1. elementary step HfF₄* → HfF₃* + F* at the Hf/N-terminated (100) surface of HfN: rev-vdW-DF2 dTS(Hf-F), breaking bond 3.81 angstrom, transition-state imaginary-mode wavenumber with immobile slab atoms, sign dropped 98 1/cm, net Bader charge of the adsorbate at the transition state -1.30 e, ZPE correction to Ea,fwd -0.02 eV